Computed values

Ni$_2$SbAs$_3$ (space group Pm, no. 6) was studied in r2SCAN, where its Fermi-level DOS projected onto Ni 3d orbitals (per eV per Ni atom) equals 0.43, its Fermi-level DOS projected onto Sb 5s orbitals (per eV per Sb atom) equals 0.061, its Fermi-level DOS projected onto Sb 5p orbitals (per eV per Sb atom) equals 0.27, its Fermi-level DOS projected onto As 4s orbitals (per eV per As atom) equals 0.056 and its Fermi-level DOS projected onto As 4p orbitals (per eV per As atom) equals 0.29.